Q: What does r²SCAN with half a core hole give for an O atom (neighbours In at 2.08 Å (which has 5 O), In at 2.11 Å (5 O), In at 2.14 Å (6 O)) in amorphous InGaZnO4 (no defects, quench #4, broadening = 1 eV, energy calibrated to expt. ZnO peak) (remark: such values missed their lab check; a learned potential made the glass)?
A: The O K-edge absorption onset at a cross section of 0.25 Mb is 531.03 eV, the normalized first moment of the O K-edge XAS spectrum over 528–548 eV is 538.14 eV, the O K-edge NEXAFS peak position (1st of 2) is 533.0 eV and the energy of the 2nd of 2 maxima in the oxygen K-edge X-ray absorption spectrum is 536.8 eV.